First-principles data

[optB88-vdW//rev-vdW-DF2] an adlayer of atomic C on Al/Rh-terminated RhAl(110), 1.01 nm² cell (remark: not checked against measurements): mean formation energy per adsorbate (1.0 per nm², against CH4(g) and H2(g)) = 2.81 eV, mean formation energy per adsorbate (4.0 per nm², against CH4(g) and H2(g)) = 2.99 eV, mean formation energy per adsorbate (5.9 per nm², against CH4(g) and H2(g)) = 3.22 eV
[optB88-vdW//rev-vdW-DF2] adlayer of IrCp on Si-terminated IrSi(011) (axes b < a < c), periodic surface cell of 1.57 square nanometres (remark: not checked against measurements): mean formation energy per adsorbate (0.6 per nm², against Ir(s), CH4(g) and H2(g)) = 4.86 eV, mean formation energy per adsorbate (1.3 per nm², against Ir(s), CH4(g) and H2(g)) = 4.83 eV, mean formation energy per adsorbate (1.9 per nm², against Ir(s), CH4(g) and H2(g)) = 4.78 eV, mean formation energy per adsorbate (2.5 per nm², against Ir(s), CH4(g) and H2(g)) = 4.72 eV, mean formation energy per adsorbate (3.2 per nm², against Ir(s), CH4(g) and H2(g)) = 5.05 eV, mean formation energy per adsorbate (3.8 per nm², against Ir(s), CH4(g) and H2(g)) = 5.39 eV
[optB88-vdW//rev-vdW-DF2] an adlayer of NH2 on Si-terminated CoSi2(111), 1.12 nm² cell (remark: not checked against measurements; the surface itself rearranges): mean formation energy per adsorbate (9.9 per nm², against NH3(g) and H2(g)) = -0.65 eV, mean formation energy per adsorbate (11.7 per nm², against NH3(g) and H2(g)) = -0.60 eV, mean formation energy per adsorbate (12.6 per nm², against NH3(g) and H2(g)) = -0.50 eV, mean formation energy per adsorbate (16.1 per nm², against NH3(g) and H2(g)) = -0.05 eV
[RPBE//rev-vdW-DF2] atomic tungsten adsorbed as a layer on Si-terminated tetragonal WSi2(112), periodic surface cell of 1.24 square nanometres (remark: not checked against measurements): mean formation energy per adsorbate (0.8 per nm², against W(s)) = 1.31 eV, mean formation energy per adsorbate (17.7 per nm², against W(s)) = 0.84 eV, mean formation energy per adsorbate (19.3 per nm², against W(s)) = 0.92 eV
[RPBE//rev-vdW-DF2] an adlayer of CHC on Al-terminated Al3Ti(110), 1.4 nm² cell (remark: not checked against measurements): mean formation energy per adsorbate (0.7 per nm², against CH4(g) and H2(g)) = 3.69 eV
[rev-vdW-DF2] an adlayer of SiF on W(110), 1.14 nm² cell: mean formation energy per adsorbate (12.3 per nm², against HF(g), SiH4(g) and H2(g)) = -2.27 eV
[r2SCAN+rVV10//rev-vdW-DF2] atomic Cl adlayer on Mo(321), periodic surface cell of 1.11 square nanometres: mean formation energy per adsorbate (12.6 per nm², against Cl2(g)) = -2.58 eV, mean formation energy per adsorbate (13.5 per nm², against Cl2(g)) = -2.44 eV
[RPBE//rev-vdW-DF2] atomic C adlayer on Rh(111), periodic surface cell of 1.01 square nanometres (remark: the surface itself rearranges): mean formation energy per adsorbate (12.9 per nm², against CH4(g) and H2(g)) = 2.96 eV
[rev-vdW-DF2] hexagonal MoSi2(10-11) slab with a layer of O adatoms on its Si-terminated surface, periodic surface cell of 1.07 square nanometres (remark: not checked against measurements; the surface itself rearranges; at best metastable in rev-vdW-DF2; lies above a mixture of thinner and denser layers in rev-vdW-DF2; may be far too high, as forms that rebuild the surface were set aside): mean formation energy per adsorbate (16.9 per nm², against O2(g)) = -3.54 eV
[optB88-vdW//rev-vdW-DF2] an adlayer of C2H5 on Ru(0001), 1.02 nm² cell: mean formation energy per adsorbate (1.0 per nm², against CH4(g) and H2(g)) = 0.83 eV, mean formation energy per adsorbate (2.9 per nm², against CH4(g) and H2(g)) = 0.86 eV, mean formation energy per adsorbate (3.9 per nm², against CH4(g) and H2(g)) = 0.87 eV, mean formation energy per adsorbate (4.9 per nm², against CH4(g) and H2(g)) = 0.92 eV, mean formation energy per adsorbate (5.9 per nm², against CH4(g) and H2(g)) = 0.95 eV, mean formation energy per adsorbate (6.9 per nm², against CH4(g) and H2(g)) = 1.05 eV
[r2SCAN+rVV10//rev-vdW-DF2] an adlayer of atomic H on Si-terminated ZrSi2(021) (axes c < a < b), 0.92 nm² cell (remark: not checked against measurements; the surface itself rearranges): mean formation energy per adsorbate (10.9 per nm², against H2(g)) = -0.27 eV, mean formation energy per adsorbate (15.3 per nm², against H2(g)) = -0.21 eV, mean formation energy per adsorbate (22.9 per nm², against H2(g)) = -0.10 eV
[r2SCAN+rVV10//rev-vdW-DF2] an adlayer of CN on N/Ti-terminated TiN(100), 1.07 nm² cell (remark: not checked against measurements): mean formation energy per adsorbate (0.9 per nm², against CH4(g), NH3(g) and H2(g)) = 2.45 eV, mean formation energy per adsorbate (1.9 per nm², against CH4(g), NH3(g) and H2(g)) = 2.54 eV, mean formation energy per adsorbate (2.8 per nm², against CH4(g), NH3(g) and H2(g)) = 2.62 eV, mean formation energy per adsorbate (3.7 per nm², against CH4(g), NH3(g) and H2(g)) = 2.70 eV, mean formation energy per adsorbate (4.7 per nm², against CH4(g), NH3(g) and H2(g)) = 2.77 eV, mean formation energy per adsorbate (5.6 per nm², against CH4(g), NH3(g) and H2(g)) = 2.84 eV